Calculated properties

(110) iron cobaltite surface (space group Imma)
functional: r2SCAN
remark: may be polar
γ_surf: 1.3 J/m^2